Simulation summary

When a slab model of the tetragonal Hf0.5Zr0.5O2 (100) surface (P42/nmc, free-standing, 8 cation layers) (Miller indices referred to a 3.6 × 3.6 × 5.2 Å cell, alternating Hf and Zr planes, 3 HCl adsorbed per 37 Å² cell on each surface) is calculated with r²SCAN+rVV10 (remark: not checked against measurements), the surface energy (mean of both faces, relative to the crystal and free HCl at 0 K) is -0.34 J/m2, the energy relative to the bulk monoclinic (P21/c) phase and free HCl at 0 K is -4.6 meV per cation and the energy of the crystal that it was cut from relative to the bulk monoclinic (P21/c) phase is 94.5 meV per cation. When an antipolar Pbca HfO2 (001) slab in vacuum (6 cation layers) (indexing cell: 10.0 × 5.2 × 5.0 Å, adsorbates: none) is calculated with r²SCAN+rVV10 (remark: not checked against measurements; it may have no barrier to the lower form; only metastable), the surface energy (mean of both faces) is 2.21 J/m2, the energy relative to the bulk monoclinic (P21/c) phase is 622.0 meV per cation, the energy above the lowest structure found for this film is 43 meV per cation and the magnitude of the difference between its faces' vacuum levels is 0.00 eV.